LiH3O2 (C2/m), O-site P (3-fold site), site fraction 1/16 by DFT (LDA) => net spin magnetization integrated over the cell 1 μ_B, largest on-site spin moment 0.081 μ_B